{"formula": "Zr₅In₃", "sg": "Cmmm", "case": "using the Ti₅In₃ cell parameters", "xc": "r²SCAN", "electronic DOS in a window of about ±0.2 eV centered on the Fermi energy [states/eV per atom]": 0.673}
{"formula": "Si₂CGe", "sg": "P3m1", "xc": "r2SCAN+SOC", "electronic DOS in a window of about ±0.2 eV centered on the Fermi energy [states/eV per atom]": 0.183, "mean Fermi velocity ⟨v_F⟩ [10⁵ m/s]": 4.712}
{"formula": "ZrGe", "sg": "P63/mmc", "xc": "GGA-PBEsol", "electronic DOS in a window of about ±0.2 eV centered on the Fermi energy [states/eV per atom]": 0.395, "mean Fermi velocity ⟨v_F⟩ [10⁵ m/s]": 4.391, "direction-averaged Drude plasma frequency [eV]": 3.224, "intraband plasma frequency ω_p (E ∥ ab) [eV]": 3.092, "Drude plasma energy ħω_p along the c axis [eV]": 3.472, "directionally averaged resistivity–mean free path product [10⁻¹⁶ Ω m²]": 24.45}
{"formula": "beta-MoGe₂", "sg": "I4/mmm", "case": "+1.6% uniaxial strain parallel to [001]", "xc": "HSE", "electronic DOS in a window of about ±0.2 eV centered on the Fermi energy [states/eV per atom]": 0.098, "strain energy per atom [meV per atom]": 4.291, "longitudinal stress in uniaxial tension (+) or compression (−) [GPa]": 5.559}
{"formula": "Ca2PdAu", "sg": "Amm2", "xc": "HSE", "electronic DOS in a window of about ±0.2 eV centered on the Fermi energy [states/eV per atom]": 0.374, "mean Fermi velocity ⟨v_F⟩ [10⁵ m/s]": 6.159}
{"formula": "Pb₂CuAuO₄", "sg": "P4/mmm", "xc": "optB86b-vdW", "electronic DOS in a window of about ±0.2 eV centered on the Fermi energy [states/eV per atom]": 0.462}
{"formula": "ZrSb₂", "sg": "I4/mcm", "xc": "LAK", "electronic DOS in a window of about ±0.2 eV centered on the Fermi energy [states/eV per atom]": 0.205}
{"formula": "Cu₅ZnSe", "sg": "P4/mmm", "case": "using the Ni₅ZnSe cell parameters", "xc": "AM05", "electronic DOS in a window of about ±0.2 eV centered on the Fermi energy [states/eV per atom]": 0.260}
{"formula": "ScPt₂Zn₃", "sg": "P6/mmm", "case": "+1% (0001) biaxial strain", "xc": "WC", "electronic DOS in a window of about ±0.2 eV centered on the Fermi energy [states/eV per atom]": 0.563, "strain energy per atom [meV per atom]": 2.148, "mean biaxial stress (tension positive) [GPa]": 1.994}
{"formula": "Rh₅Ru", "sg": "P4/mmm", "xc": "rSCAN", "electronic DOS in a window of about ±0.2 eV centered on the Fermi energy [states/eV per atom]": 1.156}
{"formula": "Li₂AuSi", "sg": "F4̄3m", "case": "using the Li₂AuGe cell parameters", "xc": "r²SCAN", "electronic DOS in a window of about ±0.2 eV centered on the Fermi energy [states/eV per atom]": 0.260, "mean Fermi velocity ⟨v_F⟩ [10⁵ m/s]": 9.679, "direction-averaged Drude plasma frequency [eV]": 6.780, "directionally averaged resistivity–mean free path product [10⁻¹⁶ Ω m²]": 10.90}
{"formula": "TiV₂Ru", "sg": "F4̄3m", "case": "3 GPa", "xc": "AM05", "electronic DOS in a window of about ±0.2 eV centered on the Fermi energy [states/eV per atom]": 1.106, "mean Fermi velocity ⟨v_F⟩ [10⁵ m/s]": 3.899}
{"formula": "WCuIrRh", "sg": "I4̄m2", "xc": "r²SCAN", "electronic DOS in a window of about ±0.2 eV centered on the Fermi energy [states/eV per atom]": 0.401, "mean Fermi velocity ⟨v_F⟩ [10⁵ m/s]": 6.124}
{"formula": "NiCo2Si3", "sg": "P4/mmm", "xc": "WC", "electronic DOS in a window of about ±0.2 eV centered on the Fermi energy [states/eV per atom]": 0.683}
{"formula": "WMoPt2", "sg": "Pmmm", "xc": "rev-vdW-DF2", "electronic DOS in a window of about ±0.2 eV centered on the Fermi energy [states/eV per atom]": 0.810, "mean Fermi velocity ⟨v_F⟩ [10⁵ m/s]": 3.681}
{"formula": "Zr₂CuAl", "sg": "I4/mmm", "xc": "AM05", "electronic DOS in a window of about ±0.2 eV centered on the Fermi energy [states/eV per atom]": 0.765, "mean Fermi velocity ⟨v_F⟩ [10⁵ m/s]": 4.037}
{"formula": "IrAlCu₆", "sg": "P4/mmm", "xc": "GGA-PBEsol", "electronic DOS in a window of about ±0.2 eV centered on the Fermi energy [states/eV per atom]": 0.268}
{"formula": "PtAg₃", "sg": "Pm3̄m", "case": "+2% uniaxial strain parallel to [111]", "xc": "r²SCAN", "electronic DOS in a window of about ±0.2 eV centered on the Fermi energy [states/eV per atom]": 0.279, "mean Fermi velocity ⟨v_F⟩ [10⁵ m/s]": 9.936, "strain energy per atom [meV per atom]": 3.063, "longitudinal stress in uniaxial tension (+) or compression (−) [GPa]": 2.931}
{"formula": "Y₂CuPt", "sg": "Fm3̄m", "xc": "OFR2", "electronic DOS in a window of about ±0.2 eV centered on the Fermi energy [states/eV per atom]": 0.609, "mean Fermi velocity ⟨v_F⟩ [10⁵ m/s]": 5.518}
{"formula": "ScMnNiPt", "sg": "F4̄3m", "xc": "r2SCAN+SOC", "electronic DOS in a window of about ±0.2 eV centered on the Fermi energy [states/eV per atom]": 0.623, "maximum spin magnetic moment on a single atom [μB]": 4.086, "max. abs. orbital moment on a single atom [μB]": 0.045}
{"formula": "Ta₅Cr", "sg": "P4/mmm", "xc": "HSEsol", "electronic DOS in a window of about ±0.2 eV centered on the Fermi energy [states/eV per atom]": 0.950}
{"formula": "Ti₆C", "sg": "Cmmm", "xc": "HSE", "electronic DOS in a window of about ±0.2 eV centered on the Fermi energy [states/eV per atom]": 0.488}
{"formula": "Sc₂Pd₃In₂", "sg": "R3̄m", "xc": "N12", "electronic DOS in a window of about ±0.2 eV centered on the Fermi energy [states/eV per atom]": 0.440}
{"formula": "Zn₃In₂Te₂", "sg": "R3̄m", "xc": "GGA-PBEsol", "electronic DOS in a window of about ±0.2 eV centered on the Fermi energy [states/eV per atom]": 0.466, "C11 [GPa]": 67.77, "C12 [GPa]": 74.98, "C13 [GPa]": 38.44, "C33 [GPa]": 73.21, "C44 [GPa]": 18.66}